We ran r2SCAN+rVV10 on melt-quenched amorphous Sn/Si-doped In2O3 (12 cation % Sn and 5 cation % Si) (remark: a learned potential made the glass) and found that its density is 6.699 g/cm³, its Young's modulus is 115 GPa, its mean coordination of the cations is 5.64, its mean bond length is 2.135 Å and its formation energy is -1.86 eV/atom.